Simulation summary

HSE06 predicts that Co_Si in 4H-carborundum (4H polytype, charge 0, spin 1/2, on the hexagonal site of Si, about Cs symmetry, nucleus: C with 4 Si at 1.87 to 1.89 Å, 4.76 Å from the atom with the most spin) (remark: may be spin-contaminated) has a principal ¹³C hyperfine coupling constant of smallest magnitude of 5.02 MHz, a principal ¹³C hyperfine coupling constant of intermediate magnitude of 5.09 MHz, a largest-magnitude principal value of the ¹³C hyperfine tensor of 7.64 MHz and a part of the ¹³C hyperfine constant a_iso due to core-electron spin polarization of -0.55 MHz.
a collision-limit estimate on r2SCAN-D4//PBE0-D3(BJ) with Lindemann falloff gives the gas-phase reaction Ir(acac)(cod) → Ir(cyclo[CH2CH2CHCHCH2CHCHCH])(acac) + H (acac: acetylacetonate, cod: 1,5-cyclooctadiene) (remark: not checked against measurements) a log10(k_max / s⁻¹) at 300 °C in 100 Pa N2, with k_max an upper bound on the rate constant of -15.1.